Simulation summary

Within r2SCAN, rhombohedral In4Ga3Sb7 in R3 is found to have a cell parameter a of 11.91 Å and a c lattice constant of 11.04 Å.
A tantalum dopant on an yttrium site (Ta(Y)) (13-fold site) in tetragonal Y4Ir3Au in P4/mmm (x_Ta = 12.5%) was studied in r2SCAN, where its cell parameter a equals 3.389 Å, its c lattice constant equals 14.12 Å, its mean dopant–neighbour distance over the 13 closest atoms equals 3.074 Å and its lattice volume change on a per-atom basis equals -2.180 %.
monoclinic Cu4Te2S in P2_1/m was studied in r2SCAN, where its cell parameter a equals 5.822 Å, its lattice constant b equals 5.539 Å and its c lattice constant equals 8.683 Å.
Within r2SCAN, V substituting for W in WCr in Pm-3m (12.5% V) is found to have a cell parameter a of 2.999 Å, a mean dopant–neighbour distance over the 8 closest atoms of 2.582 Å and a lattice volume change on a per-atom basis of -1.153 %.